tetragonal Co₂DyGe₂ (103) surface (I4/mmm)
functional: DFT-r2SCAN
WF: 4.37 eV

hexagonal Pb₃NiTb₅ (112̄0) surface (P6₃/mcm), spin-paired calculation
functional: DFT-r2SCAN
WF: 3.76 eV

cubic Ni₁₆Mn₆As₇ (100) surface (Fm3̄m)
functional: DFT-r2SCAN
WF: 4.89 eV

CaPtSi (P213), (110) surface
functional: DFT-r2SCAN
WF: 2.92 eV

hexagonal Zr₄AlN₃ (101̄2) surface (P6₃/mmc)
functional: r2SCAN+rVV10
WF: 3.13 eV

trigonal In₂Te (0001) surface (P3̄m1)
functional: r2SCAN+rVV10
WF: 5.28 eV

1T-silicon ditelluride (011̄3) surface (P3̄m1)
functional: r2SCAN+rVV10
WF: 4.92 eV

orthorhombic AlIr₂Y₂ (013) surface (Immm)
functional: DFT-r2SCAN
WF: 3.54 eV

monoclinic Al₇Pt₄La₃ (203̄) surface (C2/m)
functional: r2SCAN+rVV10
WF: 3.34 eV

rhombohedral V₃N₂ (112̄3) surface (R3̄c)
functional: DFT-r2SCAN
WF: 4.29 eV

A15 Nb₃Sb (111) surface
functional: DFT-PBEsol
WF: 3.86 eV

rhombohedral Sn₂Hf₅C₃ (011̄8) surface (R3̄m)
functional: DFT-r2SCAN
WF: 3.64 eV